First-principles data

formula & functional & remark & relative energy vs. the P212121 polymorph [meV per atom] \\
\hline
alpha-quartz silica & DFT-LDA & doubtful: it includes the strain energy of another functional's geometry & -11.01 \\